At the SevenNet-l3i5 (machine-learned potential) level, FePtPdNi (I-4m2) shows a bulk modulus of 193 GPa.

At the PET-OMAD-S (machine-learned potential) level, monoclinic Cd2HgTe3 (Cm, #8) (in the unit cell of HgZn2Te3) (remark: doubtful: this method may have relaxed the cell to another structure than the given one) shows a bulk modulus of 39 GPa.

According to rigid-ion Morse (force field), orthorhombic MnEr2BaO5 (Immm, #71) has a bulk modulus of 121 GPa.

At the PET-OMat-S (machine-learned potential) level, V3Cr3Ge2 (Pmm2) shows a bulk modulus of 199 GPa.